{"compound": "gaseous BEtCl⁺", "system": "singlet, cation of: chloro(ethyl)boron", "method": "ωB97X-D3(BJ)", "centre-to-ligand B–C distance [Å]": 1.486, "B–Cl distance [Å]": 1.614, "C–B–Cl angle [°]": 179}
{"compound": "zinc-blende GaSb", "space_group": "F-43m", "method": "PBEsol (partly with r2SCAN force constants) + Boltzmann transport (3- and 4-phonon and isotope scattering)", "remark": "the host's gap nearly or wholly closes in this functional; only informally compared with measurements", "phonon heat conductivity at a temperature of 200 K [W/(m·K)]": 50.5, "phonon heat conductivity at a temperature of 300 K [W/(m·K)]": 29.9, "phonon heat conductivity at a temperature of 400 K [W/(m·K)]": 20.5, "phonon heat conductivity at a temperature of 600 K [W/(m·K)]": 11.9, "measured": "thermal conductivity = 33 W/(m K) (zincblende, 298 K)"}
{"compound": "Ga2O3", "space_group": "C2/m", "system": "β-gallia-type structure, axes b < c < a, β = 104°, in tension along [001], other stresses relaxed", "method": "RPBE", "true stress in tension at 11.2% strain [GPa]": 17.9, "true stress in tension at 11.6% strain [GPa]": 17.9}
{"compound": "gas-phase reaction e + SnH2F → SnHF + H⁺ + 2e", "method": "r2SCAN-D4//ωB97X-D3(BJ)", "remark": "not checked against measurements", "0 K thermochemical threshold energy [eV]": 15.25}
{"compound": "gaseous MnI2", "system": "name: manganese diiodide", "method": "ωB97X-D3(BJ)", "vibrational wavenumber in the harmonic approximation (mode 1 out of 4, lowest first) [cm⁻¹]": 53, "vibrational wavenumber in the harmonic approximation (mode 2 out of 4, lowest first) [cm⁻¹]": 53, "vibrational wavenumber in the harmonic approximation (mode 3 out of 4, lowest first) [cm⁻¹]": 156, "vibrational wavenumber in the harmonic approximation (mode 4 out of 4, lowest first) [cm⁻¹]": 359}
{"compound": "bcc molybdenum", "system": "complex of a vanadium substitutional and a monovacancy, in the lowest form on its migration path", "method": "r²SCAN", "remark": "a rival form or path lies close; the same calculation in PBEsol missed its lab check", "lowest principal value of the force dipole tensor (positive when it dilates the crystal) [eV]": -13.6, "intermediate eigenvalue of the elastic dipole tensor (positive for lattice expansion) [eV]": -13.5, "largest principal value of the elastic dipole tensor (positive for lattice expansion) [eV]": -13.2}
{"compound": "regular O site near the interface between amorphous InGaZnO4 and amorphous SiO2 on top of it", "system": "5.6 Å into the amorphous SiO2 from interface 1, total charge +1, reaction: O-H → H on another O, sought towards the channel's middle", "method": "HISS", "remark": "one path at one site in one model; the products have a lower arrangement; not checked against measurements", "back-reaction barrier, Eb,rev [eV]": 0.73, "EFS − EIS [eV]": -0.25}
{"compound": "antipolar Pbca Hf0.5Zr0.5O2 (010) slab in vacuum (6 cation layers)", "system": "indexed on a 10.0 × 5.2 × 5.1 Å cell, Hf and Zr in alternate planes, at +1.5% biaxial strain, bare", "method": "r2SCAN+rVV10", "remark": "not checked against measurements", "effective co-ordination number of cation layer 1, counting inwards from the face whose vacuum level is higher": 5.0, "effective co-ordination number of cation layer 2, counting inwards from the face whose vacuum level is higher": 6.8, "effective co-ordination number of cation layer 3, counting inwards from the face whose vacuum level is higher": 6.8, "effective co-ordination number of cation layer 4, counting inwards from the face whose vacuum level is higher": 6.8, "effective co-ordination number of cation layer 5, counting inwards from the face whose vacuum level is higher": 6.7, "effective co-ordination number of cation layer 6, counting inwards from the face whose vacuum level is higher": 5.1}
{"compound": "β-Si3N4", "space_group": "P63/m", "system": "Sn on Si's site, charge -1, spin 1/2, about Cs symmetry, nucleus: Si with 4 N at 1.67 to 1.76 Å, 3.02 Å from the atom with the most spin, mean of 2 alike", "method": "PBEsol on HSE06 geometries", "remark": "this charge is never the stable one; the isotropic part lacks core polarization", "²⁹Si Fermi contact term [MHz]": 3.35, "²⁹Si dipolar hyperfine coupling T (A∥ = a_iso + 2T) [MHz]": -1.27}
{"compound": "bilayer of WSSe (S-W-Se from the bottom) on MoSSe (Se-Mo-S from the bottom) in AbA CaC stacking", "system": "sites lettered from the bottom, anions in capitals, strained to a common lattice", "method": "HSE06 on r2SCAN+rVV10 geometries", "remark": "not checked against measurements", "absolute Γ-point VBM position (referenced to the vacuum above) [eV]": -4.984, "proportion of the valence-band-edge state localised in layer 1 from the bottom [%]": 44, "proportion of the valence-band-edge state localised in layer 2 from the bottom [%]": 56, "K-valley conduction band edge Ec relative to the vacuum level on the upper side [eV]": -3.587, "layer 1 contribution to the CBM (layers counted from the bottom) [%]": 100, "layer 2 contribution to the CBM (layers counted from the bottom) [%]": 0.00}
{"compound": "amorphous Ga-Zn oxide (Ga:Zn = 1:1)", "system": "hydroxyl's O at interstitial H (charge -1; with two electrons trapped on metals)", "method": "r2SCAN ΔSCF", "remark": "a learned potential made the glass; without the cell's charged background, about 0.2 eV higher per unit of positive charge; some sites may ionize in a larger cell; most sites include a lasting rearrangement of the glass; most sites are probably less stable than at charge +1", "average O 1s binding energy shift of 8 sites with respect to the O average in the defect-free film [eV]": 0.87, "O 1s binding energy minus its mean over O atoms in the defect-free film, lowest of 8 sites [eV]": 0.40, "O 1s core-level binding energy shift relative to the O average in the defect-free film (maximum over 8 sites) [eV]": 1.22}
{"compound": "the reaction Mo(CH3C(CH2)(CH3)N)((CH3)3CN)* → Mo((CH3)3CN)* + CH3C(CH2)(CH3)N* on Si-terminated Mo3Si(110)", "method": "optB88-vdW//rev-vdW-DF2", "remark": "this method puts whole depositions too far uphill", "reaction energy for separately adsorbed reactants and products [eV]": 0.05}
{"compound": "amorphous InGaZnO4 (cooled at 270 K/ps)", "system": "H atom (neighbours Ga at 1.57 Å (which has 3 O); nearest O at 2.66 and 2.68 Å) at an O vacancy holding one H (charge -1; as H on metal; the missing O was bonded to 2 In, 1 Ga and 1 Zn; nearest metals In at 1.9 Å, Ga at 1.9 Å, Zn at 2.0 Å, In at 2.7 Å and Ga at 3.6 Å)", "method": "HSE06 on r2SCAN geometries", "remark": "such values missed their lab check, which had only other elements; a learned potential made the glass; it may ionize in a larger cell; metals trap two of the electrons, and in HSE06 such forms are almost never as stable as charge +1", "²H quadrupole coupling constant C_Q [MHz]": 0.072, "quadrupolar asymmetry parameter ηQ": 0.06}
{"compound": "BH3 adsorbed on bare monoclinic ZrO2(-111)", "system": "coverage 0.75 per nm², intact", "method": "RPBE-D3//r2SCAN+rVV10", "remark": "not checked against measurements; counts from the monomer, though the vapour can be largely dimers", "ΔE_ads (negative means binding) [eV]": -2.07}
{"compound": "amorphous Ga-Zn oxide (Ga:Zn = 5:1)", "system": "H atom (nearest O at 0.989 and 2.92 Å; its O has Ga at 1.90 Å (which has 5 O), Ga at 1.96 Å (4 O)) at an O vacancy holding two H (charge +1; as one H on metal and a hydroxyl; the missing O was bonded to 3 Ga; nearest metals Ga at 1.8 Å, Ga at 1.9 Å, Ga at 2.3 Å, Zn at 2.8 Å and Ga at 3.0 Å)", "method": "HSE06 on r2SCAN geometries", "remark": "a learned potential made the glass; this form is never the stable one in HSE06", "integrated s spin density within the atom's PAW sphere [electrons]": -0.002}
{"compound": "the gas-phase protolysis Ir(EtCp)(cod) + HCOOH → Ir(HCOO)(cod) + EtCpH", "system": "EtCpH: 1-ethylcyclopentadiene, cod: 1,5-cyclooctadiene", "method": "r2SCAN-D4//ωB97X-D3(BJ)", "remark": "the same calculation in ωB97M-V missed its lab check on transition metals' reaction enthalpies", "heat of reaction ΔH at 298 K [kJ/mol]": 74.9}